First-principles data

Hg3STe2 (Cmc2_1) by PET-OMat-S+D3(BJ) (machine-learned potential) => bulk elastic modulus 44 GPa
HfTi6Sn4 (R-3m) by PBEsol => bulk elastic modulus 120 GPa
NiCu3Al (R3m) by SevenNet-l3i5 (machine-learned potential) => bulk elastic modulus 165 GPa
LaNiO6I (P312) by CHGNet 0.3.0+D3(BJ) (machine-learned potential) => bulk elastic modulus 128 GPa
Al4Ti3C6 (R-3m) by HSE06 => bulk elastic modulus 215 GPa
Cd2SnGeP3As (P1) by r2SCAN => bulk elastic modulus 66 GPa
FeCoNi3 (Cmcm) by MACE-MPA-0 (machine-learned potential) => bulk elastic modulus 203 GPa
K2Hg2AsSb (P3m1) by PET-OMat-S (machine-learned potential) => bulk elastic modulus 21 GPa
CdZn2S2Te (P3m1) by SevenNet-l3i5 (machine-learned potential) => bulk elastic modulus 52 GPa
LiAgPbMnCl6 (R3) by PET-OMat-S (machine-learned potential) => bulk elastic modulus 28 GPa
IrBiS (P2_13) by HSE06 => bulk elastic modulus 145 GPa
LaCu2GaGe (P4/nmm) by PBEsol => bulk elastic modulus 104 GPa
Ba2SnPb3Te6 (Cm) by PET-MAD-S 1.6 (machine-learned potential) => bulk elastic modulus 37 GPa
Ag5In2Sn2 (P-1) by PBEsol => bulk elastic modulus 79 GPa
ZrTiWSi2 (Cmmm) by PBEsol => bulk elastic modulus 186 GPa
Hf3TaMn4 (P4/mmm) by PET-OMat-S (machine-learned potential) => bulk elastic modulus 155 GPa